Computed values

Compound & Space group & Case & Method & Remark & Energy of substitution [eV] \\
\hline
RbUCuS$_3$ & Cmcm, orthorhombic & selenium at the sulfur position (5-fold site), 1-in-18 replacement & BEEF-vdW & doubtful: it includes the strain energy of another functional's geometry & 0.4 \\
hafnium triselenide & P2$_1$/m, monoclinic & tungsten at the selenium position (site 1 of 3), 1-in-24 replacement & OFR2 & doubtful: it includes the strain energy of another functional's geometry & 1.6 \\